MgZrN$_2$ (001) [I4$_1$/amd]; r2SCAN+rVV10; semilocal electron affinity: 3.46 eV; semilocal ionisation energy: 4.44 eV
Cu$_2$In$_2$TeS$_3$ (110) [C2]; DFT (r2SCAN) (remark: from the mean of two faces 0.5 eV apart); semilocal electron affinity: 4.70 eV; semilocal ionisation energy: 5.09 eV
tristrontium aluminate (001) [I4/mmm]; DFT (r2SCAN); semilocal electron affinity: 0.98 eV; semilocal ionisation energy: 3.65 eV
W$_{11}$MoO$_{36}$ (001) [Pmmm]; r2SCAN+rVV10; semilocal electron affinity: 7.13 eV; semilocal ionisation energy: 7.97 eV
CdAl$_4$P$_4$Se (11$\bar{2}$0) [R3m]; r2SCAN+rVV10; semilocal electron affinity: 3.95 eV; semilocal ionisation energy: 5.76 eV
cubic lead hafnate (100); r2SCAN+rVV10 (remark: from the mean of two faces 1.1 eV apart; a learned potential puts a cut that couldn't be used 0.21 J/m² lower; the crystal distorts in a learned potential); semilocal electron affinity: 2.68 eV; semilocal ionisation energy: 5.55 eV
Mg2SnO4 [Imma], (010) surface; r2SCAN+rVV10; semilocal electron affinity: 3.82 eV; semilocal ionisation energy: 6.04 eV
Li2Tl2GeTe4 [Fmm2], (100) surface; r2SCAN+rVV10; semilocal electron affinity: 4.01 eV; semilocal ionisation energy: 4.76 eV
Ba8Ti3Nb4O24 [P3m1], (11-20) surface; r2SCAN+rVV10 (remark: a learned potential puts a cut that couldn't be used 0.31 J/m² lower); semilocal electron affinity: 3.79 eV; semilocal ionisation energy: 6.28 eV
Sr$_6$CdZr(BO$_3$)$_6$ (3$\bar{2}$$\bar{1}$2) [R$\bar{3}$]; DFT (r2SCAN); semilocal electron affinity: 1.53 eV; semilocal ionisation energy: 6.29 eV
ZnGa2S4 [P-42m], (001) surface; r2SCAN+rVV10 (remark: about 1.0 eV more on a face of like energy); semilocal electron affinity: 3.56 eV; semilocal ionisation energy: 6.14 eV
BaSiO3 [P21/c], (100) surface; DFT (r2SCAN) (remark: about 1.4 eV less on a face of like energy); semilocal electron affinity: 1.07 eV; semilocal ionisation energy: 6.56 eV
AcAlO$_3$ (211) [Pm$\bar{3}$m]; r2SCAN+rVV10; semilocal electron affinity: 1.72 eV; semilocal ionisation energy: 6.42 eV
NaSrSnNbO6 [F-43m], (110) surface; r2SCAN+rVV10; semilocal electron affinity: 2.98 eV; semilocal ionisation energy: 6.94 eV
double perovskite Ba2ScTaO6 [Fm-3m], (100) surface; r2SCAN+rVV10 (remark: from the mean of two faces 2.3 eV apart); semilocal electron affinity: 1.46 eV; semilocal ionisation energy: 5.10 eV
TbOBr (0001) [R$\bar{3}$m]; r2SCAN+rVV10 (remark: 4f levels left out); semilocal electron affinity: 4.91 eV; semilocal ionisation energy: 7.59 eV